| Formula | Space group | Case | Theory | Remark | Result |
|---|---|---|---|---|---|
| hafnium zirconium carbide (Hf2ZrC3) | P-3m1 | - | phonons alone in PBEsol, at 300 K | - | 300 K mean free path of conduction electrons 22.7 nm |
| Ti4BeN2 | Cmcm | (130) surface | r2SCAN meta-GGA | - | E_surf 2.1 J m-2 |
| osmium oxide (OsO3) | Fd-3m | - | r2SCAN meta-GGA | - | E_f -1.0 eV/atom |
| scandium tin telluride (Sc2SnTe4) | Pnma | - | MPB, on r²SCAN+rVV10 with the gap of HSE06 | the shortest wavelength that was tried | minimum wavelength for anomalous GVD in a waveguide 1280 nm |